First-principles data

AuCu3Zn4 (P4/mmm) by HISS -> electronic density of states near the Fermi level (within about 0.4 eV) 0.193 states/eV per atom
Rh3Sn (I4/mmm), Bi on the Sn site, 1 in 8 by DFT-LDA -> electronic density of states near the Fermi level (within about 0.4 eV) 1.122 states/eV per atom
YAuAl (Pnma) by r²SCAN+SOC -> electronic density of states near the Fermi level (within about 0.4 eV) 0.473 states/eV per atom
Ca4RhPd3 (P4/mmm), neutral Rh antisite on the Pd site (site 2 of 3), 32-atom cell by v2-sregTM -> electronic density of states near the Fermi level (within about 0.4 eV) 0.398 states/eV per atom
Cu3Au-type MnPt3 by DFT (PBEsol) -> electronic density of states near the Fermi level (within about 0.4 eV) 0.855 states/eV per atom, largest single-site spin moment (m_max) 3.695 μB; vs expt.: ordered moment = 3.6 μB (for Mn)
Ta4AlGe (I422), As substituting for Ge, 1 in 4 by DFT (r2SCAN) -> electronic density of states near the Fermi level (within about 0.4 eV) 0.579 states/eV per atom
Sc3Ni7B2 (C2/m), Ag substituting for Ni (site 3 of 3), 1 in 21 by DFT (PBEsol) -> electronic density of states near the Fermi level (within about 0.4 eV) 0.612 states/eV per atom
Ba3Sr3Ca8 (P-1), neutral Sr antisite on the Ca site (next to 4 Ba, 6 Ca and 2 Sr), 28-atom cell by r²SCAN+SOC -> electronic density of states near the Fermi level (within about 0.4 eV) 1.266 states/eV per atom
GeSiCSn (Pm), neutral Ge monovacancy (next to 1 Si and 3 Sn), 32-atom cell by hybrid DFT (HSE06) -> electronic density of states near the Fermi level (within about 0.4 eV) 0.078 states/eV per atom
MoIr3 (P63/mmc), Pt on the Ir site, 1 in 18 by r²SCAN+SOC -> electronic density of states near the Fermi level (within about 0.4 eV) 0.661 states/eV per atom
La6TaO12 (R-3) by DFT (r2SCAN) -> electronic density of states near the Fermi level (within about 0.4 eV) 0.870 states/eV per atom
Ni3Pb (Pm-3m) by DFT (PBEsol) (remark: doubtful: the average over energy may be far from the value at the Fermi level itself, and can even change the other way) -> electronic density of states near the Fermi level (within about 0.4 eV) 0.918 states/eV per atom